Computed values

PBEsol run on Cs2HgPo2 (C2/m, no. 12) finished: shortest center-to-vertex distance in the Po coordination polyhedron = 2.714 Å, maximum first-shell bond length around polonium = 2.714 Å